RPBE//rev-vdW-DF2 predicts that SiH3Cl on Si-terminated tetragonal MoSi2(112) with 16.9 preadsorbed Si atoms/nm² (simulation cell of 1.24 nm² in the surface plane) (remark: the same calculation in rev-vdW-DF2 missed its lab check on clean surfaces; the surface itself rearranges; the layer rearranges into a lower form than its reference; the layer has a lower arrangement that the search missed) has an adsorption energy E_ads (negative = bound) of 0.20 eV and a weakening of adsorption relative to the clean surface (positive if weaker) of 0.06 eV.

RPBE-D3//r2SCAN+rVV10 gives BCl3 on amorphous SiO2 with 4.1 Si-CH3 groups/nm² (associative (non-dissociative) adsorption at 0.69 nm⁻²) (remark: not checked against measurements; one small patch, and a learned potential made the glass; at best metastable, as a reacted form is lower in r2SCAN+rVV10) an adsorption energy (negative if bound) of -0.37 eV.

RPBE//rev-vdW-DF2 predicts that AlH3(N(CH3)3) adsorbed on Mo(110) (remark: the same calculation in rev-vdW-DF2 missed its lab check; some starts fell apart, so it may be short-lived) has an adsorption energy E_ads (negative = bound) of -2.60 eV and a formation energy taking Al(s), CH4(g), NH3(g) and H2(g) as the reference states of 0.78 eV.

RPBE-D3//r2SCAN+rVV10 predicts that MeOH adsorbed on GaN(0001), with OH on three in four of the top Ga atoms and H2O on the rest (associative (non-dissociative) adsorption at 0.95 nm⁻²) (remark: not checked against measurements; the slab has an unscreened polarization field; the surface is metastable, as it has a lower form) has an adsorption energy (negative if bound) of -0.61 eV.

r2SCAN+rVV10 gives SiH3(NMe2) adsorbed on fluorinated monoclinic HfO2(001), with 7.6 bridging F per nm² (associative (non-dissociative) adsorption at 0.95 nm⁻²) (remark: not checked against measurements; one of several forms of this termination; the surface is metastable, as it has a lower form; at best metastable, as a reacted form is lower in r2SCAN+rVV10) an adsorption energy (negative if bound) of -1.33 eV.

RPBE-D3//r2SCAN+rVV10 predicts that SF6 on the (0001) face of hydroxylated hexagonal La2O3 with 10.0 OH/nm² (associative (non-dissociative) adsorption at 0.83 nm⁻²) (remark: not checked against measurements; one of several forms of this termination; the surface is metastable, as it has a lower form; at best metastable, as a reacted form is lower in r2SCAN+rVV10) has an adsorption energy (negative if bound) of -0.25 eV.

RPBE//rev-vdW-DF2 gives SiI2 adsorbed on the Si-terminated C54-TiSi2(111) surface precovered with 17.6 Si atoms/nm² (simulation cell of 1.36 nm² in the surface plane) (remark: the same calculation in rev-vdW-DF2 missed its lab check on clean surfaces; the surface itself rearranges; the layer rearranges into a lower form than its reference; the layer has a lower arrangement that the search missed; the search may have missed a lower arrangement of the layer) an adsorption energy E_ads (negative = bound) of -2.28 eV.

r2SCAN+rVV10 gives SiHMe3 adsorbed on Si(111), with one H on each top Si atom (associative (non-dissociative) adsorption at 0.87 nm⁻²) (remark: not checked against measurements) an adsorption energy (negative if bound) of -0.25 eV.

optB88-vdW//rev-vdW-DF2 predicts that Al(C2H5)2F(ads) on Al3Ta(110) with Al termination (remark: the same calculation in rev-vdW-DF2 missed its lab check) has an adsorption energy E_ads (negative = bound) of -1.74 eV and a formation energy taking Al(s), CH4(g), HF(g) and H2(g) as the reference states of -0.48 eV.

r2SCAN+rVV10//rev-vdW-DF2 gives RhCl(PF3)2 adsorbed on Si-terminated MnP-type RhSi(011) (axes b < a < c) (remark: the same calculation in rev-vdW-DF2 missed its lab check) an adsorption energy E_ads (negative = bound) of -4.12 eV and a formation energy w.r.t. Rh(s) + HCl(g) + HF(g) + PH3(g) + H2(g) of -7.27 eV.

optB88-vdW//rev-vdW-DF2 predicts that CH3F adsorbed on Rh(211) (remark: the same calculation in rev-vdW-DF2 missed its lab check) has an adsorption energy E_ads (negative = bound) of -0.40 eV and a ΔE_form with CH4, HF and H2 gases as the energy reference of 0.67 eV.

r2SCAN+rVV10 gives adsorbed CF2 on β-Ga2O3(010) after fluorination to 2.9 terminal plus 8.7 bridging F per nm² (associative (non-dissociative) adsorption at 0.73 nm⁻²) (remark: not checked against measurements; the surface is metastable, as it has a lower form; a bond of the surface opens) an adsorption energy (negative if bound) of -1.88 eV.